[HISS] 2 F at a regular Si–Si bond near the interface of SiO2 on Si0.75Ge0.25(001) held at the Si lattice constant by strain, z = 1.5 Å into Si0.75Ge0.25, with z = 0 at interface 1 (remark: one site in one model; one charge is only metastable; includes a wider rearrangement of the stack; its depth differs with its charge; the same calculation in HSE06 missed its lab check): defect transition level (+2/0) above E_V of Si0.75Ge0.25 = -0.19 eV, defect transition level (+1/0) above E_V of Si0.75Ge0.25 = -0.49 eV